Simulation summary

SrLu2H4O2 in I4/mmm by r2SCAN → magnetic moment 0.0 μB per atom
Tl2Ge2O5 in Pbcn by HSE06 → formation energy per atom -1.4 eV/atom
orthorhombic magnesium germanium nitride, temperature: 300 by r2SCAN → maximum directional lattice thermal conductivity at 300 K from the Boltzmann transport equation with r2SCAN 67.65 W m⁻¹ K⁻¹, direction-averaged phonon thermal conductivity of the isotopically pure crystal at 300 K from the Boltzmann transport equation with r2SCAN 72.23 W m⁻¹ K⁻¹, proportion of heat-carrying phonon scattering due to four-phonon interactions in an r2SCAN BTE calculation at 300 K 1.9 %, MFP below which phonons contribute 50% of κ_lat at 300 K (r²SCAN, BTE) 280.3 nm, κph,a (300 K, r2SCAN BTE) 62.60 W m⁻¹ K⁻¹, phonon thermal conductivity along b at 300 K from r²SCAN Boltzmann transport calculations 66.10 W m⁻¹ K⁻¹
(010) HfPd2Au3 surface in C2/m by r2SCAN → electron work function 4.7 eV
Sc3Os3Ge2Si in P-62m by r2SCAN → average volume per atom 16 A^3/atom
Ti2Co21B6 in Fm-3m by r2SCAN → density ρ 8.24 g/cc, E_coh 5.22 eV/atom, DOS at EF 0.73 per eV per atom
LaBeSb2 in P21/c by a learned potential, on a structure that the potential relaxed and DFT didn't → V_MLIP (MLIP-relaxed geometry, not DFT-relaxed) 24.98 A^3/atom, MLIP formation energy (MLIP-relaxed structure, no DFT relaxation) -0.673 eV/atom, MLIP energy above competing phases (MLIP-relaxed structure, no DFT relaxation) 100 meV/atom
Dy3BiO3 in P-1 by r2SCAN (remark: 4f moments left out) → magnetic moment 0.0 μB per atom
MgSb2 in I4122, temperature: 300, bands: hse06, carriers: holes, doping: 19 by AMSET without the carriers' screening of phonons (r2SCAN's bands fitted to HSE06's, with spin-orbit coupling) → thermoelectric power from AMSET for 10¹⁹ holes/cm³ at 300 K 306 μV K⁻¹, AMSET-calculated p-type power factor maximized over carrier concentration at 300 K 39.2 μW/(cm K²), maximum p-type power factor along the best axis at 300 K from AMSET 42.3 μW/(cm K²), ratio of the maximum p-type power factor along the best axis to the worst-axis power factor at the same carrier concentration (AMSET, 300 K) 1.3, ZT_max (p-type, T = 300 K, κph assumed) 0.68
BaCaSn in Pnma, temperature: 600, bands: hse06, carriers: electrons, doping: 19 by strained cells' stresses (r2SCAN) → longitudinal elastic constant supplied to AMSET 56 GPa
GaGe2SbTe6 in P312 by r2SCAN+rVV10 → K0 26 GPa
SrB3C3 in Pm-3n by r2SCAN → modulus of elasticity in shear 169 GPa, E-modulus 407 GPa
CoNi3H8 in Pm-3m by PBEsol → average volume per atom 5 A^3/atom
LuSc5Au6Sb8 in I-4 by r2SCAN+rVV10 → formation energy per atom -0.7 eV/atom
BeB10C4 in C2 by HSE06 → computed energy band gap 2.1 eV
Li5AgIn4Al2Te12 in C2 by r2SCAN → density ρ 4.67 g/cc, energy above the lowest-energy combination of other phases 1 meV/atom, E_coh 3.02 eV/atom